Computed values

r²SCAN predicts that YNiSiC (space group P4/nmm) has a principal EFG component Vzz at the Y site of 5.27 ×10²¹ V/m², a ηQ(Y) of 0.00, a principal EFG component Vzz at the Ni site of -0.45 ×10²¹ V/m², a ηQ(Ni) of 0.00, a magnitude of the Ni quadrupole coupling constant of 1.75 MHz and a maximum nickel nuclear quadrupole resonance (NQR) frequency of 0.874 MHz.
r²SCAN+rVV10 gives K3Np2VSe6 (space group C2/m) a principal EFG component Vzz at the V site of -1.14 ×10²¹ V/m², a ηQ(V) of 0.10, a magnitude of the V quadrupole coupling constant of 1.44 MHz and a maximum vanadium nuclear quadrupole resonance (NQR) frequency of 0.307 MHz.
r²SCAN+rVV10 gives KLu₅S₈ (space group C2/m) a principal EFG component Vzz at the K site of -1.55 ×10²¹ V/m², a ηQ(K) of 0.49, a magnitude of the K quadrupole coupling constant of 2.27 MHz and a maximum potassium nuclear quadrupole resonance (NQR) frequency of 1.18 MHz.
r²SCAN gives Mg₈RhBi₂ (space group C2/m) a principal EFG component Vzz at the Rh site of -4.37 ×10²¹ V/m², a ηQ(Rh) of 0.25, a principal EFG component Vzz at the Bi site of 31.2 ×10²¹ V/m², a ηQ(Bi) of 0.16, a magnitude of the Bi quadrupole coupling constant of 318 MHz and a maximum bismuth nuclear quadrupole resonance (NQR) frequency of 52.9 MHz.